DFT results

## KTl₃Zn₂F₈ (P3̄m1, #164)
r2SCAN results
formation energy per atom: -2.30 eV atom⁻¹

## NbMo8 (I4/mmm)
r2SCAN results
formation energy per atom: -0.04 eV atom⁻¹